1. bare GaN (10-10) substrate, C atom (bonded to H and 2 C, and to N of the surface) of intact adsorbed RuCp2, coverage 1.01 per nm²: r2SCAN on r2SCAN+rVV10 geometries (remark: partly dissociated, with a bond stretched by over 18%) ground-state q_Bader(C) 0.34 e, q_Bader(C) with the core hole (hole charge included) -0.74 e, Bader electrons gained by the adsorbate upon core-hole creation (overestimates the charge transfer) 0.65
2. the aqueous cleavage of the Si-N bond of Si(OH)3-NHSi(OH)3 (a cluster model of silicon nitride) by water, 3 further explicit waters, in pure water, a second alternative to the lowest path found, associative path: LC-ωPBE-D3(BJ)/SMD//B3LYP-D4 (remark: this method missed its lab check; ωB97M-V's Si-N barriers are far below those from measured etch rates) maximum Gibbs energy rise from the reactants or any minimum to a later transition state at 25 °C 71.5 kJ mol⁻¹
3. corundum (Al2O3), carbon replacing oxygen, net spin 0 μB at charge +4 and 1 μB at charge +3: HSE06 (remark: it has rearranged away from the named sites; the same atoms are lower as another defect; an unsure charge correction; such values missed their lab check) E_rel (q = +4, from the q = +3 geometry) 1.68 eV, HR factor, q = +4, starting at the q = +3 geometry 27, effective mode energy in charge state +4, one-dimensional +4/+3 configuration coordinate 56 meV, E_rel (q = +3, from the q = +4 geometry) 1.93 eV, HR factor, q = +3, starting at the q = +4 geometry 29, effective mode energy in charge state +3, one-dimensional +4/+3 configuration coordinate 61 meV
4. clean, dimerized Si0.5Ge0.5(100) with p(2x2) dimer buckling, O atom (in C4H10AlO; bonded to C and Al, and to Si of the surface) of reacted AlMe2(OiPr) (split into C4H10AlO (on Ge and Si) and CH3 (on Si)), coverage 0.82 per nm²: r2SCAN ΔSCF on r2SCAN+rVV10 geometries (remark: its lab check passed, but had no case like this; one random arrangement of the alloy; other products may be lower) O 1s core ionization energy (relative to the vacuum level of the surface with no adsorbate, calibrated using one experimental peak) 538.06 eV
5. InSb (F-43m) with N on 6.25% of the Sb sites (9.0×10²⁰ cm⁻³), periodic array of neutral dopants, at the undoped r2SCAN+rVV10 lattice: r²SCAN (remark: not checked against measurements) ⟨Δa/a⟩ expected on full cell relaxation -1.493 %, Δa/a per unit doping concentration -16.56 Å³, theoretical band gap change due to dopant-induced lattice strain alone 0.273 eV
6. In2O3 with an amorphous structure, O atom (bonded to 4 In; 3.63 Å from the defect) at an O vacancy (charge +2; the missing O was bonded to 3 In; nearest metals In at 2.0 Å, In at 2.1 Å, In at 2.2 Å, In at 3.4 Å and In at 3.6 Å): HSE06 on r2SCAN geometries (remark: such values missed their lab check; a learned potential made the glass) C_Q (e²qQ/h) of ¹⁷O -1.65 MHz
7. V2AlC (space group P6_3/mmc), vacancy-mediated gold diffusion, on Al's site, paired with a vacancy of Al: PBEsol on r2SCAN geometries (remark: not checked against measurements; activation energies built on it missed their lab check) migration barrier within the (001) plane 0.76 eV, E_saddle,max (solute hops) − E_min (solute–vacancy pair) 0.76 eV
8. Si, substitutional sulfur complexed with substitutional gallium, charge 0, spin 1/2, about C3v symmetry, nucleus: S with 3 Si at 2.39 to 2.40 Å and 1 Ga at 2.59 Å, part of the defect, 2.39 Å from the atom with the most spin: HSE06 (remark: probably depends on the cell's size; the isotropic part lacks core polarization) ³³S hfcc a_iso 240 MHz, ³³S axial hyperfine coupling constant b (where A∥ = a + 2b) 2.72 MHz
9. C diffusion along the Σ5 (210)[001] symmetric tilt grain boundary in fcc Cu: r²SCAN (remark: this method missed its lab check) carbon interstitial migration energy in the [001] direction 0.60 eV, carbon interstitial migration energy in the [1-20] direction 0.92 eV
10. baddeleyite (ZrO2), missing oxygen atom complexed with niobium replacing zirconium, charge 0, spin 1/2, on the O site with 4 Zr at a mean 2.21 Å, about C1 symmetry, nucleus: Zr with 7 O at 2.05 to 2.28 Å, 3.41 Å from the atom with the most spin: r2SCAN on HSE06 geometries (remark: hardly checked against measurements for such a metal; the isotropic part is numerically unsure by about 3 MHz; the isotropic part lacks core polarization; in a test radical the isotropic part was over 25% off the all-electron value) isotropic component of the ⁹¹Zr hyperfine tensor -6.73 MHz
11. adsorbed HCOOH on the rhodium (211) surface already bearing 1.7 methylcyclopentadienyl groups per square nanometer, 1.78 nm² cell: rev-vdW-DF2 (remark: this method missed its lab check on clean surfaces; the layer has a lower arrangement that the search missed; the clean surface's cell may differ in width) adsorption energy relative to that on the clean surface (positive = destabilized) -0.02 eV
12. gaseous GaMe2(iPr-amd), name: (N,N'-diisopropylacetamidinato)dimethylgallium: ωB97M-V without VV10//ωB97X-D3(BJ) (remark: not checked against measurements) mean static electronic polarisability 25.1 Å³
13. AlN, zinc replacing aluminum complexed with gallium replacing aluminum, charge 0, spin 1/2, about Cs symmetry, nucleus: Al with 4 N at 1.87 to 1.90 Å, 1.9 Å from the atom with the most spin, mean of 2 alike: HSE06 ²⁷Al nuclear quadrupole coupling constant (NQCC) 4.85 MHz, asymmetry parameter η 0.47, N↑ − N↓ in the atom's Voronoi cell -0.002 electrons, s-orbital spin population in the atom's PAW sphere -0.003 electrons, p contribution to the site's PAW-sphere spin magnetisation -0.004 electrons, atomic d spin population ρd (PAW sphere) 0.003 electrons
14. a-SiOₓ (x = 1.5, Si44O66 model), reaction Si-Si + HCl → Si-Cl + H-Si of one molecule with one Si-Si bond, at one 2.33 Å bond picked as typical, with the attacked Si bonded to 3 O and 1 Si, and the leaving Si to 1 O and 3 Si at angles of 104°, 108° and 114° to the bond, before the molecule comes: r2SCAN+rVV10 (remark: the glass is a bond-switching model) Bader charge on the attacked Si atom 2.25 e, q_Bader(leaving Si) 1.04 e
15. (111)-oriented TiN with O on every N site of the next growth layer and H attached to one of every three such O atoms, surface O atom (bonded to 3 Ti; accepting an H bond from N; 0.1 Å below the adsorbate-free surface's top heavy atom; one of 3 alike) beside reacted Hf(NMe2)4 (turned into C8H27HfN4 (with H3 from the slab, on O)), coverage 0.62 per nm²: PBEsol ΔSCF on r2SCAN+rVV10 geometries (remark: its lab check passed, but had no case like this; an idealized termination; other products may be lower; the hole is probably overscreened in this small cell) O 1s binding energy (referenced to the Fermi level, calibrated to one measured line) 530.61 eV
16. gaseous SbCl2(OEt), name: dichloro(ethoxo)antimony: binary-encounter-Bethe (BEB) theory on G0W0 levels//ωB97X-D3(BJ) (remark: not checked against measurements) total electron ionization cross section at 100 eV 17.9 Å², total electron ionization cross section at 200 eV 13.9 Å², total electron ionization cross section at 500 eV 8.03 Å², total electron ionization cross section at 1000 eV 4.83 Å²
17. Si40C44H60 model of a-SiC:H at 42 at% H, reaction Si-C + HBr → Si-Br + H-C of one molecule with one Si-C bond, mean over 3 typical bonds: r2SCAN on r2SCAN+rVV10 geometries (remark: the same calculation in r2SCAN+rVV10 missed its lab check on reaction energies; the glass is a bond-switching model; many such bonds gave no path) reaction energy relative to the gas-phase molecule and the pristine glass (negative = exothermic) 1.66 eV
18. Mo(110) with no preadsorbed species, band of the bend of SiH bonded to three Mo (the lower in wavenumber of 2 such; 2 modes per cell) at the reacting site after the step Si2H6 → SiH3* + SiH3*, 1.1 nm² cell: rev-vdW-DF2 (remark: such values missed their lab check in r2SCAN+rVV10; the product may have lower forms) mean harmonic wavenumber weighted by IR intensity 515 1/cm
19. [Mn(C2H7NO)2(H2O)2]²⁺(aq), distorted octahedral, sextet, ligand bound by 2 alcohol OH and 2 amine N, protonated at coordinated alcohol O ×2; ligand, in any protonation state: ethanolamine: B3LYP-D4/C-PCM with no outer waters length of the O–H bond to the most positive H atom 0.971 Å, zero-point energy 652.5 kJ mol⁻¹, number of atoms directly bonded to the manganese atom 6
20. the reaction Si3H8* → SiH3SiH2SiH2* + H* on Co/Si-terminated CoSi(100) precovered with 2.6 acac per nm², 1.56 nm² cell, acac: acetylacetonate: rev-vdW-DF2 (remark: not checked against measurements; an adsorbate has partly split; it may split as it lands) ΔE_rxn (species adsorbed separately) -0.03 eV
21. alpha-quartz SiO2 (space group P3_221), sulfur replacing oxygen complexed with phosphorus replacing silicon, charge 0, spin 1/2, about C1 symmetry, nucleus: O with 1 P at 1.59 Å and 1 Si at 1.64 Å, 1.59 Å from the atom with the most spin: PBEsol on HSE06 geometries (remark: this charge is never the stable one) isotropic ¹⁷O hyperfine constant A_iso -14.0 MHz, anisotropic ¹⁷O hyperfine coupling constant b (A∥ = a + 2b) -2.88 MHz, eQV_zz/h at the ¹⁷O nucleus -7.01 MHz, N↑ − N↓ in the atom's Voronoi cell 0.017 electrons
22. Al3Sc (space group Pm-3m), randomly distributed Ir_Al substitutional defects, 2.9 per 100 lattice sites, or 4% of the Al sites: r2SCAN on PBEsol geometries rough proportion of the projected density of states (PDOS) at the Fermi energy due to scandium 64 %, rough proportion of the projected density of states (PDOS) at the Fermi energy due to aluminum 25 %, rough proportion of the projected density of states (PDOS) at the Fermi energy due to iridium 11 %
23. NiI(a) → Ni(a) + I(a) dissociation step on the Al-terminated Ni2Al3(10-11) facet: RPBE//rev-vdW-DF2 activation energy from the adsorbed reactant 0.42 eV
24. amorphous 1:4:1 indium-gallium-zinc oxide, Ga atom (neighbours O at 1.87, 1.87, 1.89, 2.00 and 2.26 Å; nearest metal Ga at 3.09 Å; 4.48 Å from the defect) at an O vacancy with one H 2.3 Å away (charge 0; as H on metal; the missing O was bonded to 1 In and 2 Ga; the metals nearest to the vacant site are Ga at 1.7 Å, Ga at 2.0 Å, In at 2.2 Å, Zn at 3.1 Å and Ga at 3.2 Å): LAK on r2SCAN geometries (remark: not checked against measurements; a learned potential made the glass; the isotropic part lacks core polarization; this form is never the stable one in HSE06) Fermi contact term of the ⁶⁹Ga nucleus 85.1 MHz, smallest-magnitude ⁶⁹Ga A-tensor principal value 82.5 MHz, intermediate-magnitude principal value of the ⁶⁹Ga hyperfine tensor 83.0 MHz, ⁶⁹Ga hyperfine principal value (largest in magnitude) 89.7 MHz
25. free-standing α-Ga2O3 in the corundum structure (R-3c, (10-10) slab, thickness = 10 cation layers), indexed on a 5.0 × 5.0 × 13.4 Å cell, with 3 HF taken up on each face per 67 Å² cell: PBEsol on r2SCAN+rVV10 geometries (remark: not checked against measurements) surface formation energy (mean of both faces, relative to the crystal and free HF at 0 K) 0.30 J m⁻², energy relative to the bulk β (C2/m) phase and free HF at 0 K 87.4 meV per cation, parent-phase energy relative to β (C2/m) 24.7 meV per cation, [E(slab + n HF) − E(bare slab) − n E(HF)]/n -1.814 eV
26. amorphous In-Ga-Zn oxide (In:Ga:Zn = 1:3:2), O atom (bonded to 2 Ga and 2 Zn; 3.48 Å from the defect) at interstitial H (charge -1; as a hydroxyl; nearest metals Zn at 2.4 Å, Ga at 2.4 Å, In at 2.7 Å, Zn at 2.8 Å and Zn at 2.8 Å): r²SCAN (remark: not checked against measurements; a learned potential made the glass; metals trap two of the electrons, and in HSE06 such forms are almost never as stable as charge +1; without the cell's charged background, about 0.2 eV higher per unit of positive charge; with the core hole its sign may differ) initial-state O 1s core-level shift (CLS) from the mean O binding energy in the defect-free film 0.46 eV, O 1s BE shift (initial state only, same atom, defective minus pristine) 0.00 eV
27. As-substituted ZnO (P63mc, Zn-site dopant fraction 2.78%, dopant concentration 1.2×10²¹ cm⁻³), periodic array of neutral dopants, at the undoped r2SCAN lattice, site symmetry m, no spin-orbit coupling: TASK on r2SCAN geometries (remark: not checked against measurements; another form is close in energy, and other methods may prefer it) EF − E_CBM of the pure host at equal electron concentration with a homogeneous compensating background charge 1.150 eV
28. tetragonal (P4mm) PbZr0.5Ti0.5O3(001) sandwiched between short-circuited Cr(001) electrodes, 16 cation planes thick, ending in (Zr,Ti)O2 below and PbO above, ordered alloy, bcc Cr strained to fit the film, abrupt single-domain model, polarized toward the top interface, planes counted from the interface that the polarization points away from: r2SCAN+rVV10 (remark: not checked against measurements) layer-resolved out-of-plane cation–anion polar shift (cation layer 7) 0.36 Å, layer-resolved out-of-plane cation–anion polar shift (cation layer 8) 0.48 Å, layer-resolved out-of-plane cation–anion polar shift (cation layer 9) 0.36 Å, layer-resolved out-of-plane cation–anion polar shift (cation layer 10) 0.48 Å, layer-resolved out-of-plane cation–anion polar shift (cation layer 11) 0.36 Å, layer-resolved out-of-plane cation–anion polar shift (cation layer 12) 0.47 Å
29. K substituting for Ti in amorphous TiN, mean over sites: RPBE on r2SCAN geometries (remark: not checked against measurements; a learned potential made the glass; some hops differ from the host atom's; only 2 sites gave a value; sites were chosen for an easy hop of the host's atom) solute–vacancy binding energy for an adjacent Ti vacancy (positive = attraction) -0.01 eV, excess activation energy of vacancy-mediated hopping over Ti's own (hop barrier difference less vacancy binding) -0.03 eV
30. elementary step Al(CH3)2Cl* → Al(CH3)Cl* + CH3* over Al/Cu-terminated CuAl2(101) (θ phase): RPBE//rev-vdW-DF2 (remark: this method puts whole depositions too far uphill) ΔE_rxn (species adsorbed separately) 0.03 eV
31. cubic diamond (C), substitutional oxygen complexed with substitutional germanium, charge -2, Cs symmetry, local vibrational mode: the only one found about its light atoms, mainly a stretch of C-O: r²SCAN harmonic vibrational frequency 1698 1/cm, harmonic wavenumber after ¹⁶O → ¹⁸O isotopic substitution of the defect's oxygen 1652 1/cm, harmonic frequency with ¹³C replacing one ¹²C atom 1.26 Å from the defect's O 1668 1/cm
32. H3O⁺-assisted cleavage of the Si–N bond of Si(NH2)F2-N(SiH3)2 (a Si3N4 model cluster) by H3PO4 in water, 3 further explicit waters, etchant at 1 mol/L, its parts already together, associative path: LC-ωPBE-D3(BJ)/SMD//B3LYP-D4 (remark: this method missed its lab check) relative Gibbs energy of intermediate 4 (adduct, 25 °C, separated reactants taken as zero) -64.0 kJ mol⁻¹, G(TS5, Si–N cleavage) − G(separated reactants) at 25 °C -24.4 kJ mol⁻¹, Gibbs free energy of the product complex relative to the separated reactants at 25 °C -65.2 kJ mol⁻¹